First-principles data

r2SCAN+rVV10 run on Tl2BiSbTe4 (P2/m), (111) slab finished: VBM depth below vacuum = 4.60 eV
the RPA on formation and cohesion (on r2SCAN's orbitals) run on B6As (R-3m) finished: atomisation energy per atom within the random phase approximation (RPA) = 5.41 eV per atom
r2SCAN run on zirconium zinc nitride (Zr3ZnN) (Cmcm), (010) slab finished: work function φ = 3.91 eV
HSE06 run on magnesium mercury telluride (MgHgTe2) (I-42d) finished: calculated bandgap = 1.57 eV